Calculated properties

* W2Ag (P-3m1), (11-20) face, 6.9 Å thick film: DFT (PBE) density of states within about 0.2 eV of the Fermi level 0.949 states/eV per atom
* NbSn2S4Se2 (Cm), 2D slab, 2-layer slab: DFT (r2SCAN) density of states within about 0.2 eV of the Fermi level 0.212 states/eV per atom
* B2 AlRu (Pm-3m): DFT (PBEsol) density of states within about 0.2 eV of the Fermi level 0.809 states/eV per atom, mean Fermi velocity 5.491 10⁵ m/s
* monoclinic Nb6C5, (110) face, 9.0 Å thick film: BLYP density of states within about 0.2 eV of the Fermi level 0.511 states/eV per atom
* CoAg (R-3m), (10-10) surface, 6.2 Å film: BLYP density of states within about 0.2 eV of the Fermi level 1.128 states/eV per atom, spin polarisation near the Fermi level -75.17 %, largest spin moment on one atom 1.825 μB
* CdI2-type iron dibromide (P-3m1): DFT (LDA) density of states within about 0.2 eV of the Fermi level 1.008 states/eV per atom, mean Fermi velocity 1.101 10⁵ m/s, spin polarisation near the Fermi level -100 %, largest spin moment on one atom 3.338 μB [expt.: ordered moment = 4.4 μB (CdI2 type, for Fe, extrapolated to 0 K)]
* rock-salt gadolinium(III) nitride, (001) face, 7.3 Å thick film: DFT (PBEsol) density of states within about 0.2 eV of the Fermi level 0.030 states/eV per atom, spin polarisation near the Fermi level 46.85 %, largest spin moment on one atom 6.910 μB
* TaNbC2 (P-6m2): DFT (PBE) density of states within about 0.2 eV of the Fermi level 0.420 states/eV per atom, mean Fermi velocity 6.313 10⁵ m/s